Simulation summary

AlVO₄ (aluminium vanadate) [F-43m, #216]
functional: LDA
CBM effective mass: 2.98 m₀

Zr₃SeS₅ [R3, #146]
functional: r2SCAN+D3(BJ)
lowest optical phonon frequency at Γ (imaginary shown as negative): 65.59 cm^-1

RuGa₂ [P4/mmm, #123]
functional: GAM
computed Eg: 0.00 eV
experimental value: RuGa2 (Fddd): band gap 0.42 eV (thermal gap)

MgZn₄O₅ [I-4, #82]
functional: PBEsol
cell volume per atom: 11.8 Å^3/atom

Pb₃Si₂ [R-3m, #166]
functional: r2SCAN+SOC
computed Eg: 0.00 eV

RbAg3Mg4Sb4 [I4mm]
functional: PET-OMAD-S (machine-learned potential)
cell volume per atom: 30.2 Å^3/atom

Ti4Mo3Ir [Pmmm]
functional: PBEsol
DOS within ~0.2 eV of EF: 1.102 states/eV per atom
arithmetic mean of the Voigt and Reuss shear moduli: 53.23 GPa
Young's modulus (Voigt–Reuss–Hill average): 146.9 GPa
VRH Poisson's ratio: 0.380
longitudinal sound velocity vl (polycrystalline): 5.447 km s⁻¹
polycrystalline shear wave velocity: 2.396 km s⁻¹

LiCa₂SbO [P4/mmm, #123]
functional: rMS-RPBEl
harmonic mean of the directional hole effective masses: 0.156 m₀